With DFT (PBEsol), we obtain for NbMo2Al [P4/mmm] a resistivity times mean free path, ρλ (mean over directions) of 9.683 10⁻¹⁶ Ω m², a resistivity times mean free path, ρλ (in the basal plane) of 16.39 10⁻¹⁶ Ω m², a resistivity times mean free path, ρλ (along c) of 5.324 10⁻¹⁶ Ω m², a Poisson's ratio (Hill average) of 0.330, a longitudinal speed of sound in a polycrystal of 6.128 km/s and a transverse speed of sound in a polycrystal of 3.089 km/s.
Calculations on Zr2CB [P-3m1] with DFT (r2SCAN) yield a resistivity times mean free path, ρλ (mean over directions) of 12.08 10⁻¹⁶ Ω m², a resistivity times mean free path, ρλ (in the basal plane) of 16.16 10⁻¹⁶ Ω m², a resistivity times mean free path, ρλ (along c) of 8.023 10⁻¹⁶ Ω m², a Poisson's ratio (Hill average) of 0.262, a longitudinal speed of sound in a polycrystal of 7.418 km/s and a transverse speed of sound in a polycrystal of 4.214 km/s.